Calculated properties

According to rev-vdW-DF2, solid C6H14S2Te (SMILES CC(C)S[Te]SC(C)C) (crystalline molecular solid, P-1 symmetry, primitive-cell Z = 2) has a mean Te-S bond length of 2.471 Å, a shortest intermolecular Te-S contact of 3.17 Å, a shortest intermolecular S-H contact of 2.72 Å and a shortest intermolecular C-H contact of 2.73 Å.